Computed values

Task: estimate the HSE06 result for ordered Cd0.25Hg0.75BiAs (P3m1).
Answer: density of electronic states g(E) within roughly 0.4 eV on either side of the Fermi level 0.253 states/eV per atom and alloy formation enthalpy from the P3m1 parent compounds HgBiAs and CdBiAs 6.236 meV atom⁻¹

Q: What does PBEsol give for Ag4Au2TaNbS8 (P-4m2) (-1% biaxial strain in the (001) plane)?
A: The total energy per atom referenced to zero strain is 1.206 meV atom⁻¹ and the average in-plane normal stress (+ tensile, − compressive) is -0.763 GPa.

Task: estimate the PBEsol result for La2S3Se2TeTl3Y (P1).
Answer: formation enthalpy -1.39 eV per atom

Task: estimate the PBEsol result for HfWN (P31m).
Answer: elastic tensor component C33 462.7 GPa, elastic tensor component C44 159.6 GPa, Poisson's ratio from the Hill-averaged bulk and shear moduli 0.264, longitudinal acoustic velocity (polycrystalline average) 5.557 km/s, polycrystalline transverse sound velocity 3.148 km/s and Debye temperature derived from elastic moduli 440.4 K